{"formula": "PhSH adsorbed on bare Co(0001)", "case": "molecularly adsorbed at 1.19 per nm²", "xc": "rev-vdW-DF2", "remark": "at best metastable, as a reacted form is lower in r2SCAN+rVV10", "shortest interfacial S-Co bond, adsorbate S to substrate Co [angstrom]": 2.22}